compound  case  theory  remark  nearest-neighbour distance from La [Å]
amorphous Nb2O5 with one added La atom  charge +3, mean over cells' lowest sites  r²SCAN  this method missed its lab check; a learned potential made the glass  2.34